HSE06 run on Ag2HgGeS3Se (Cm) finished: separation of the closest pair of atoms = 2.233 Å
r²SCAN run on La6GeSe5 (C2/m) finished: separation of the closest pair of atoms = 3.014 Å
HSE06 run on SnPb3Se2Te2 (Cm) finished: separation of the closest pair of atoms = 2.945 Å
r²SCAN run on Ni5Nb3Sb5 (C2) finished: separation of the closest pair of atoms = 2.426 Å
HSE06 run on Bi2ScS4Cl (C2/m) finished: separation of the closest pair of atoms = 2.573 Å
r²SCAN run on Nb2Se (C2/m) finished: separation of the closest pair of atoms = 2.626 Å
GGA-PBEsol run on Sb5Se5S2 (C2/m) finished: separation of the closest pair of atoms = 2.650 Å
GGA-PBEsol run on Rb2Si2Se5 (C2/c) finished: separation of the closest pair of atoms = 2.183 Å
HSE06 run on Zr2N2O (C2/m) finished: separation of the closest pair of atoms = 2.062 Å
r²SCAN run on Sc2RhGeSi (C2/m) finished: separation of the closest pair of atoms = 2.354 Å
r²SCAN run on B4PAs2Sb (Cm) finished: separation of the closest pair of atoms = 1.939 Å
r²SCAN run on MoTaN (Cm) finished: separation of the closest pair of atoms = 2.140 Å
r²SCAN run on Ni6Sc2Si (C2/m) finished: separation of the closest pair of atoms = 2.233 Å
r²SCAN run on Ag8Y3 (C2/m) finished: separation of the closest pair of atoms = 2.954 Å
r²SCAN run on Ni2TiHf (P2_1/m) finished: separation of the closest pair of atoms = 2.481 Å
HSE06 run on NbLi2O3 (C2/m) finished: separation of the closest pair of atoms = 1.958 Å
r²SCAN run on GaSr2SbP (P2_1/m) finished: separation of the closest pair of atoms = 2.278 Å
r²SCAN run on ZrSc5Sb6 (C2/m) finished: separation of the closest pair of atoms = 2.932 Å
HSE06 run on KMnF4 (P21/c) finished: separation of the closest pair of atoms = 1.810 Å
HSE06 run on CdMg2Te3 (Cc) finished: separation of the closest pair of atoms = 2.796 Å
HSE06 run on Zn3Mg3S5Se (Cm) finished: separation of the closest pair of atoms = 2.348 Å
GGA-PBEsol run on Ni4Pd (C2/m) finished: separation of the closest pair of atoms = 2.422 Å
HSE06 run on monoclinic GeO2 (P2_1/c) finished: separation of the closest pair of atoms = 1.858 Å
r²SCAN run on Ga7Zr3 (C2/m) finished: separation of the closest pair of atoms = 2.730 Å